Simulation summary

Q: What does LDA give for CsRb2K2H5 in C2/m?
A: The average electron effective mass is 0.46 m_e.

Q: What does PET-MAD-S 1.6 (machine-learned potential) give for pentacopper silicide in P-62m?
A: The lowest zone-centre optic mode frequency (negative when imaginary) is 133.4 1/cm.